DFT results

When monoclinic Ag4Ba3 in C2/m, #12 is calculated with r2SCAN+rVV10, the elongation of the equilibrium crystal habit is 1.08, the equilibrium morphology flatness is 1.1, the fractional area of the dominant set of symmetry-equivalent faces on the Wulff polyhedron is 22 %, the mean surface energy of the equilibrium morphology is 0.60 J/m2 and the nanoparticle formation energy (size 5 nm) is -0.083 eV/atom.

When hexagonal Sn8Co in P-62m, #189 is calculated with r2SCAN+rVV10, the elongation of the equilibrium crystal habit is 1.49, the equilibrium morphology flatness is 1, the fractional area of the dominant set of symmetry-equivalent faces on the Wulff polyhedron is 47 %, the mean surface energy of the equilibrium morphology is 0.50 J/m2, the nanoparticle formation energy (size 5 nm) is 0.228 eV/atom and the sphericity of the Wulff shape is 0.93.

When orthorhombic lithium superoxide is calculated with r2SCAN+rVV10, the elongation of the equilibrium crystal habit is 1.35, the equilibrium morphology flatness is 1.5, the fractional area of the dominant set of symmetry-equivalent faces on the Wulff polyhedron is 75 %, the mean surface energy of the equilibrium morphology is 0.46 J/m2 and the nanoparticle formation energy (size 5 nm) is -0.998 eV/atom.

We ran DFT (r2SCAN) on Sc9Mg3O2 in P-3m1 and found that its elongation of the equilibrium crystal habit is 1, its equilibrium morphology flatness is 1.05, its fractional area of the dominant set of symmetry-equivalent faces on the Wulff polyhedron is 37 %, its mean surface energy of the equilibrium morphology is 1.17 J/m2, its nanoparticle formation energy (size 5 nm) is -0.729 eV/atom and its sphericity of the Wulff shape is 0.93.